DFT results

Crystal & Symmetry & Functional & ΔE$_{f}$ [eV/atom] \\
\hline
Zn$_{10}$Ti$_{19}$O$_{48}$ & C2 & HSE06 & -2.69 \\
ScHfTi$_{2}$N$_{4}$ & R$\bar{3}$m & r²SCAN & -1.98 \\
LiRh$_{3}$O$_{6}$ & Cm & r²SCAN & -1.15 \\
Ba2Ta2O7 & Immm & r²SCAN & -3.30 \\
Cs$_{4}$Ni$_{2}$Te$_{5}$S & C2 & r2SCAN+rVV10 & -0.77 \\
RhCuGa$_{2}$ & P2$_{1}$ & r2SCAN+rVV10 & -0.45 \\
KMo$_{4}$C$_{14}$S$_{8}$ & P3 & r²SCAN & -0.47 \\
Ag$_{2}$MgGeSe$_{4}$ & I$\bar{4}$ & HSEsol & -0.56 \\